{"formula": "hexagonal MoSi2(10-11) surface reaction MoF2(ad) + H(ad) → MoF(ad) + HF(ad) (Si termination)", "xc": "harmonic transition-state theory on RPBE//rev-vdW-DF2", "remark": "the saddle is only one stage's, and another may be higher; DFT didn't follow the whole path", "log10 of the forward rate constant in s⁻¹ (200 °C, per site at unit coverages)": 3.6, "log10 of the forward rate constant in s⁻¹ (300 °C, per site at unit coverages)": 5.5, "log10 of the forward rate constant in s⁻¹ (400 °C, per site at unit coverages)": 6.8, "log10 of the backward rate constant in s⁻¹ (300 °C, per site at unit coverages)": 9.2}
{"formula": "elementary step cyclo[CCH(O)CH2CH2CCHCHCH]* → cyclo[C(O)CCHCHCHCCH2CH2]* + H* on the Rh(211) surface", "xc": "harmonic transition-state theory on optB88-vdW//rev-vdW-DF2", "remark": "the same calculation in rev-vdW-DF2 missed its lab check on barriers", "log10 of the forward rate constant in s⁻¹ (200 °C)": 8.3, "log10 of the forward rate constant in s⁻¹ (300 °C)": 9.3, "log10 of the forward rate constant in s⁻¹ (400 °C)": 10.0, "log10 of the backward rate constant in s⁻¹ (300 °C, per site at unit coverages)": 5.7}
{"formula": "surface reaction SiCl3N(CH3)2_ads → N(CH3)2_ads + SiCl3_ads on TaSi2(10-12), Si termination", "xc": "harmonic transition-state theory on r2SCAN+rVV10//rev-vdW-DF2", "remark": "the same calculation in rev-vdW-DF2 missed its lab check on barriers", "log10 of the forward rate constant in s⁻¹ (200 °C)": -2.4, "log10 of the forward rate constant in s⁻¹ (300 °C)": 0.2, "log10 of the forward rate constant in s⁻¹ (400 °C)": 2.0, "log10 of the backward rate constant in s⁻¹ (300 °C, per site at unit coverages)": -6.9, "log10 of the reaction probability per collision from the gas (300 °C)": -11.5}
{"formula": "CH3C(C)O* → CH3CO* + C* on Ir(111)", "xc": "harmonic transition-state theory on rev-vdW-DF2", "remark": "this method missed its lab check on barriers", "log10 of the forward rate constant in s⁻¹ (200 °C)": 5.1, "log10 of the forward rate constant in s⁻¹ (300 °C)": 6.2, "log10 of the forward rate constant in s⁻¹ (400 °C)": 7.0, "log10 of the backward rate constant in s⁻¹ (300 °C, per site at unit coverages)": 5.4}
{"formula": "decomposition of adsorbed CH3CH to adsorbed CH3 and adsorbed CH on the Ru(10-11) surface", "xc": "harmonic transition-state theory on r2SCAN+rVV10//rev-vdW-DF2", "remark": "the same calculation in rev-vdW-DF2 missed its lab check on barriers", "log10 of the forward rate constant in s⁻¹ (200 °C)": 2.6, "log10 of the forward rate constant in s⁻¹ (300 °C)": 4.4, "log10 of the forward rate constant in s⁻¹ (400 °C)": 5.7, "log10 of the backward rate constant in s⁻¹ (300 °C, per site at unit coverages)": -5.6}
{"formula": "the reaction MoOCl3* + AlH3* → AlH3Cl* + MoOCl2* on Mo(110)", "xc": "harmonic transition-state theory on RPBE//rev-vdW-DF2", "remark": "only an estimate, as no saddle converged; further bonds break past the saddle", "log10 of the forward rate constant in s⁻¹ (200 °C, per site at unit coverages)": 1.1, "log10 of the forward rate constant in s⁻¹ (300 °C, per site at unit coverages)": 3.0, "log10 of the forward rate constant in s⁻¹ (400 °C, per site at unit coverages)": 4.4}
{"formula": "loss of one H atom from surface-bound Ta(CH3CH(CH2)CH3)Cl4 yielding Ta(CH3C(CH2)CH3)Cl4 and H adsorbates on aluminum-terminated Al3Ta(110)", "xc": "harmonic transition-state theory on rev-vdW-DF2", "remark": "this method missed its lab check on barriers; the barrier may be too low, as DFT didn't follow the whole path", "log10 of the forward rate constant in s⁻¹ (200 °C)": 5.9, "log10 of the forward rate constant in s⁻¹ (300 °C)": 7.1, "log10 of the forward rate constant in s⁻¹ (400 °C)": 8.0, "log10 of the backward rate constant in s⁻¹ (300 °C, per site at unit coverages)": 10.5}
{"formula": "SiClOCH(CH3)2* → CH3CH(CH3)O* + SiCl* on the Si-terminated C49-TiSi2(021) surface (a < c < b)", "xc": "harmonic transition-state theory on optB88-vdW//rev-vdW-DF2", "remark": "the same calculation in rev-vdW-DF2 missed its lab check on barriers", "log10 of the forward rate constant in s⁻¹ (200 °C)": 8.0, "log10 of the forward rate constant in s⁻¹ (300 °C)": 8.8, "log10 of the forward rate constant in s⁻¹ (400 °C)": 9.4, "log10 of the backward rate constant in s⁻¹ (300 °C, per site at unit coverages)": 3.7}
{"formula": "the reaction CNH2* → NH2* + C* on Si-terminated MnP-type RhSi(011) (axes b < a < c)", "xc": "harmonic transition-state theory on rev-vdW-DF2", "remark": "this method missed its lab check on barriers", "log10 of the forward rate constant in s⁻¹ (200 °C)": -1.2, "log10 of the forward rate constant in s⁻¹ (300 °C)": 1.3, "log10 of the forward rate constant in s⁻¹ (400 °C)": 3.0, "log10 of the backward rate constant in s⁻¹ (300 °C, per site at unit coverages)": 0.5}
{"formula": "the reaction SiH2N(C(CH3)(NCH3))(CH3)* → Me-amd* + SiH2* on Ni-terminated δ-Ni2Si(100) (axes b < a < c)", "case": "Me-amd: N,N'-dimethylacetamidinate", "xc": "harmonic transition-state theory on optB88-vdW//rev-vdW-DF2", "remark": "the same calculation in rev-vdW-DF2 missed its lab check on barriers; no saddle was found on the path", "log10 of the forward rate constant in s⁻¹ (200 °C)": 9.5, "log10 of the forward rate constant in s⁻¹ (300 °C)": 10.4, "log10 of the forward rate constant in s⁻¹ (400 °C)": 11.0, "log10 of the backward rate constant in s⁻¹ (300 °C, per site at unit coverages)": 11.7}
{"formula": "surface reaction NHNH_ads → NHN_ads + H_ads on TiN(100), N/Ti termination", "xc": "harmonic transition-state theory on RPBE//rev-vdW-DF2", "log10 of the forward rate constant in s⁻¹ (200 °C)": -2.6, "log10 of the forward rate constant in s⁻¹ (300 °C)": 0.1, "log10 of the forward rate constant in s⁻¹ (400 °C)": 2.0, "log10 of the backward rate constant in s⁻¹ (300 °C, per site at unit coverages)": 6.3, "log10 of the reaction probability per collision from the gas (300 °C)": -6.0}
{"formula": "the reaction SiCl3CH3* → SiCl2CH3* + Cl* on Si-terminated NiSi2(111)", "xc": "harmonic transition-state theory on rev-vdW-DF2", "remark": "this method missed its lab check on barriers", "log10 of the forward rate constant in s⁻¹ (200 °C)": 5.2, "log10 of the forward rate constant in s⁻¹ (300 °C)": 6.4, "log10 of the forward rate constant in s⁻¹ (400 °C)": 7.3, "log10 of the backward rate constant in s⁻¹ (300 °C, per site at unit coverages)": -1.4, "log10 of the reaction probability per collision from the gas (300 °C)": -6.4}
{"formula": "Mo(NH3)F4(ad) → Mo(NH2)F4(ad) + H(ad) on β-Mo2N(001) (Mo/N-terminated)", "xc": "harmonic transition-state theory on rev-vdW-DF2", "remark": "this method missed its lab check on barriers", "log10 of the forward rate constant in s⁻¹ (200 °C)": 2.6, "log10 of the forward rate constant in s⁻¹ (300 °C)": 4.2, "log10 of the forward rate constant in s⁻¹ (400 °C)": 5.4, "log10 of the backward rate constant in s⁻¹ (300 °C, per site at unit coverages)": -0.2}
{"formula": "C–O bond cleavage in chemisorbed CO, leaving C and O adatoms on Ni(111)", "xc": "harmonic transition-state theory on optB88-vdW//rev-vdW-DF2", "remark": "the same calculation in rev-vdW-DF2 missed its lab check on barriers", "log10 of the forward rate constant in s⁻¹ (200 °C)": -17.5, "log10 of the forward rate constant in s⁻¹ (300 °C)": -12.4, "log10 of the forward rate constant in s⁻¹ (400 °C)": -8.7, "log10 of the backward rate constant in s⁻¹ (300 °C, per site at unit coverages)": -1.0, "log10 of the reaction probability per collision from the gas (300 °C)": -11.9}
{"formula": "reaction Pt(CH3C(O)CHC(CH2)O)(acac)* → Pt(acac)* + CH3C(O)CHC(CH2)O* on Si-terminated PtSi(011) (axes b < a < c)", "case": "acac: acetylacetonate", "xc": "harmonic transition-state theory on RPBE//rev-vdW-DF2", "remark": "the barrier may be far too high, as the path may not begin at the reactant's lowest pose", "log10 of the forward rate constant in s⁻¹ (200 °C)": 7.7, "log10 of the forward rate constant in s⁻¹ (300 °C)": 8.8, "log10 of the forward rate constant in s⁻¹ (400 °C)": 9.5, "log10 of the backward rate constant in s⁻¹ (300 °C, per site at unit coverages)": 4.9}
{"formula": "*Al(C2H5)2 + *IrF6 → *Al(C2H5)2F + *IrF5 on the mixed Al/Ir-terminated IrAl(110) surface", "xc": "harmonic transition-state theory on rev-vdW-DF2", "remark": "this method missed its lab check on barriers; the surface itself rearranges", "log10 of the forward rate constant in s⁻¹ (200 °C, per site at unit coverages)": 12.7, "log10 of the forward rate constant in s⁻¹ (300 °C, per site at unit coverages)": 13.0, "log10 of the forward rate constant in s⁻¹ (400 °C, per site at unit coverages)": 13.1}
{"formula": "CH3N(CH)CCH* → CH3NCCH* + CH* on Al/Co-terminated CoAl(110)", "xc": "harmonic transition-state theory on optB88-vdW//rev-vdW-DF2", "remark": "the same calculation in rev-vdW-DF2 missed its lab check on barriers", "log10 of the forward rate constant in s⁻¹ (200 °C)": 7.4, "log10 of the forward rate constant in s⁻¹ (300 °C)": 8.4, "log10 of the forward rate constant in s⁻¹ (400 °C)": 9.1, "log10 of the backward rate constant in s⁻¹ (300 °C, per site at unit coverages)": 6.4}
{"formula": "H atom transfer from adsorbed CH2CHCHCH to the Al-terminated θ-CuAl2(001) surface, leaving CHCHCHCH*", "xc": "harmonic transition-state theory on rev-vdW-DF2", "remark": "this method missed its lab check on barriers", "log10 of the forward rate constant in s⁻¹ (200 °C)": 0.5, "log10 of the forward rate constant in s⁻¹ (300 °C)": 2.8, "log10 of the forward rate constant in s⁻¹ (400 °C)": 4.4, "log10 of the backward rate constant in s⁻¹ (300 °C, per site at unit coverages)": 7.3}
{"formula": "reaction Al(CH3CH(CH2)CH3)(Cp)* → Al(CH3CH(CH2)CH3)* + (Cp)* on Al-terminated Al3Ti(110)", "xc": "harmonic transition-state theory on optB88-vdW//rev-vdW-DF2", "remark": "the same calculation in rev-vdW-DF2 missed its lab check on barriers; the saddle has no imaginary mode on a rigid slab", "log10 of the forward rate constant in s⁻¹ (200 °C)": 10.2, "log10 of the forward rate constant in s⁻¹ (300 °C)": 10.6, "log10 of the forward rate constant in s⁻¹ (400 °C)": 10.9, "log10 of the backward rate constant in s⁻¹ (300 °C, per site at unit coverages)": 9.2}
{"formula": "reaction Al(CH3)3* → Al(CH3)2* + CH3* on Al/Ni-terminated NiAl(110) precovered with 7.5 CH3 per nm²", "case": "surface cell area 0.94 nm²", "xc": "harmonic transition-state theory on RPBE//rev-vdW-DF2", "remark": "the barrier may be too high, as the path starts above the reactants' lowest state; the saddle has no imaginary mode on a rigid slab; may be too fast, as any rise to the separated fragments isn't counted; the reactant is unbound in this method, so this means little", "log10 of the forward rate constant in s⁻¹ (200 °C)": -13.9, "log10 of the forward rate constant in s⁻¹ (300 °C)": -9.8, "log10 of the forward rate constant in s⁻¹ (400 °C)": -6.9}
{"formula": "CH3CN* dissociation to CH2CN* + H* at the (0001) surface of cobalt", "xc": "harmonic transition-state theory on RPBE//rev-vdW-DF2", "log10 of the forward rate constant in s⁻¹ (200 °C)": 2.9, "log10 of the forward rate constant in s⁻¹ (300 °C)": 4.6, "log10 of the forward rate constant in s⁻¹ (400 °C)": 5.9, "log10 of the backward rate constant in s⁻¹ (300 °C, per site at unit coverages)": 8.4, "log10 of the reaction probability per collision from the gas (300 °C)": -6.4}
{"formula": "Al(N(CH3)2)Br* → AlBr* + N(CH3)2* on the Al-terminated γ-TiAl(110) surface", "xc": "harmonic transition-state theory on rev-vdW-DF2", "remark": "this method missed its lab check on barriers", "log10 of the forward rate constant in s⁻¹ (200 °C)": 3.8, "log10 of the forward rate constant in s⁻¹ (300 °C)": 5.5, "log10 of the forward rate constant in s⁻¹ (400 °C)": 6.6, "log10 of the backward rate constant in s⁻¹ (300 °C, per site at unit coverages)": 8.9}
{"formula": "reaction NbCp(CO)3* → Nb(CO)3* + (Cp)* on Si-terminated NbSi2(10-12)", "xc": "harmonic transition-state theory on rev-vdW-DF2", "remark": "this method missed its lab check on barriers; the surface itself rearranges; the saddle has no imaginary mode on a rigid slab; the barrier may be too low, as DFT didn't follow the whole path; the barrier may be far too high, as the path may not begin at the reactant's lowest pose; DFT didn't follow the whole path", "log10 of the forward rate constant in s⁻¹ (200 °C)": -3.5, "log10 of the forward rate constant in s⁻¹ (300 °C)": -0.7, "log10 of the forward rate constant in s⁻¹ (400 °C)": 1.4}
{"formula": "cleavage of hydrogen from surface-bound CH3CH(CH3)CH3, with CH3C(CH3)CH3 and H both staying adsorbed, on RuAl(100) terminated by aluminum", "xc": "harmonic transition-state theory on rev-vdW-DF2", "remark": "this method missed its lab check on barriers", "log10 of the forward rate constant in s⁻¹ (200 °C)": -3.2, "log10 of the forward rate constant in s⁻¹ (300 °C)": -0.6, "log10 of the forward rate constant in s⁻¹ (400 °C)": 1.3, "log10 of the backward rate constant in s⁻¹ (300 °C, per site at unit coverages)": 0.8, "log10 of the reaction probability per collision from the gas (300 °C)": -12.7}